DFT results

* Cr3Ru (P4/mmm), (110) surface, 8.0 Å film: r2SCAN (remark: doubtful) E_surf 2.42 J/m^2
* Ga2Si2O7 (P21/c), (010) surface, 14.1 Å film: LDA (remark: doubtful: it includes the strain energy of another functional's geometry) E_surf 1.28 J/m^2
* CoGe (Pnma), (100) surface, 5.4 Å film: r2SCAN (remark: doubtful: the reference from which the result counts may be unsound) E_surf 1.86 J/m^2
* Ni3GeSi (P-6m2), (11-20) surface, 11.4 Å film: PBEsol E_surf 1.80 J/m^2
* NiCuAl (Cmcm), (001) surface, 5.7 Å film: LDA (remark: doubtful: it includes the strain energy of another functional's geometry) E_surf 2.23 J/m^2
* RhCu₅(110) (P4/mmm, tetragonal), 7.3 Å film: PBEsol E_surf 1.98 J/m^2
* chalcopyrite lithium aluminum telluride(110), 6.7 Å film: HSE06 E_surf 0.38 J/m^2
* ScAgSn(112̄0) (P6̄m2, hexagonal), 9.3 Å film: r2SCAN E_surf 1.12 J/m^2